DFT results

Within HSE03, the (10-10) surface plane of hexagonal CoGa2Al6 [P-62m, no. 189] (11.8 Å thick film) is found to have an electron work function of 4.26 eV.
Within r²SCAN, the (010) surface plane of monoclinic Y6C2PS3 [C2/m, no. 12] (11.3 Å thick film) is found to have an electron work function of 2.21 eV.
Within BEEF-vdW, the (101) surface plane of tetragonal Pt2Ni3Al5 [P4/mmm, no. 123] (5.8 Å thick film) is found to have an electron work function of 4.39 eV.
Within r²SCAN, the (001) surface plane of orthorhombic Cu2Al [Cmcm, no. 63] (6.4 Å thick film) is found to have an electron work function of 4.70 eV.